Computed values

| crystal | space group | method | R at λ = 450 nm [%] | R at λ = 550 nm [%] | R at λ = 633 nm [%] | R at λ = 650 nm [%] |
|---|---|---|---|---|---|---|
| YbPd<sub>2</sub>Ge<sub>2</sub> | I4/mmm | r²SCAN | 37 | 54 | 58 | 60 |
| HfAu | P4/nmm | r²SCAN | 54 | 48 | 47 | 48 |
| Ni<sub>2</sub>Bi<sub>3</sub>Te | C2/m | r²SCAN | 55 | 57 | 58 | 58 |
| Ti<sub>6</sub>Al<sub>2</sub>O | P-3m1 | r²SCAN | 49 | 53 | 55 | 55 |
| ScTa<sub>2</sub>Ru<sub>2</sub> | Cmcm | r²SCAN | 58 | 56 | 55 | 55 |
| Ta<sub>7</sub>Nb<sub>2</sub> | P-3m1 | r²SCAN | 44 | 38 | 51 | 57 |
| BaPdPt<sub>2</sub>In<sub>4</sub> | R-3m | r²SCAN | 35 | 56 | 68 | 69 |
| ScAu<sub>3</sub>Zn<sub>2</sub> | P-3m1 | r²SCAN | 54 | 61 | 68 | 70 |
| Th<sub>6</sub>AsSe<sub>2</sub>S<sub>3</sub> | C2/m | r²SCAN | 22 | 61 | 72 | 74 |
| MgCu<sub>4</sub>Al<sub>8</sub> | I4/mmm | r²SCAN | 78 | 75 | 72 | 72 |
| La<sub>4</sub>AuIn<sub>12</sub> | Im-3m | r²SCAN | 63 | 69 | 71 | 72 |
| Cr<sub>3</sub>B<sub>4</sub> | Immm | r²SCAN | 47 | 55 | 56 | 56 |
| Sr<sub>2</sub>Au<sub>7</sub>Ga | P-4m2 | r²SCAN | 43 | 56 | 67 | 67 |
| In8Ga6Sn | R-3 | r²SCAN | 85 | 85 | 85 | 85 |
| HfZrRh2 | Amm2 | r²SCAN | 50 | 51 | 56 | 56 |
| NiHg4 | Im-3m | r²SCAN | 57 | 55 | 61 | 61 |
| SrAlGe | P-6m2 | r²SCAN | 40 | 40 | 31 | 29 |
| ScZr<sub>2</sub>As<sub>3</sub> | C2/m | r²SCAN | 43 | 38 | 37 | 37 |
| GdMg<sub>3</sub> | Fm-3m | r²SCAN | 52 | 61 | 59 | 58 |
| DyPdZn | P-62m | r²SCAN | 47 | 48 | 60 | 61 |
| CaLaNi<sub>6</sub>Pd<sub>2</sub>B<sub>2</sub> | P6/mmm | r²SCAN | 49 | 53 | 55 | 54 |
| La<sub>2</sub>Ir<sub>3</sub>ZnSb<sub>4</sub> | P-4m2 | r²SCAN | 45 | 42 | 45 | 46 |
| Mg2Ag8Al | Immm | r²SCAN | 63 | 82 | 87 | 88 |
| MgZn6Ga8 | R-3 | r²SCAN | 83 | 85 | 84 | 84 |
| BaCa<sub>5</sub>Mg<sub>6</sub> | Cmmm | r²SCAN | 59 | 57 | 56 | 56 |
| Mn<sub>2</sub>CoSi | Pmmm | r²SCAN | 48 | 48 | 47 | 48 |
| Co2NiZn | P4mm | r²SCAN | 60 | 66 | 67 | 68 |
| LaScAs | P4/nmm | r2SCAN+rVV10 | 32 | 38 | 40 | 40 |
| Ag<sub>4</sub>Al<sub>7</sub> | Cm | r²SCAN | 77 | 76 | 78 | 79 |
| MgMnCu<sub>4</sub>Ga<sub>2</sub> | P4/mmm | r²SCAN | 51 | 49 | 53 | 54 |
| CaY<sub>2</sub>SnC | P4/mmm | r²SCAN | 41 | 40 | 42 | 42 |
| YSc<sub>2</sub>Se<sub>3</sub> | Immm | r²SCAN | 11 | 43 | 60 | 63 |